compound, system, theory, result
Al(CH3CH(CH2)CH3)2(iPr-amd) adsorbed on Al-terminated NiAl(100), "iPr-amd: N,N'-diisopropylacetamidinate", rev-vdW-DF2, length of the Al–N bond in the adsorbed state 2.11 angstrom
Al(dmap) adsorbed on Al/Cu-terminated θ-CuAl2(101), dmap: 1-dimethylamino-2-propoxide, rev-vdW-DF2, length of the Al–N bond in the adsorbed state 2.11 angstrom; longest carbon-nitrogen bond length in the adsorbate 1.49 angstrom